Computed values

crystal, space group, functional, g(E_F) [per eV per atom]
NiTe8Ti4, C2/m, r²SCAN+rVV10, 0.41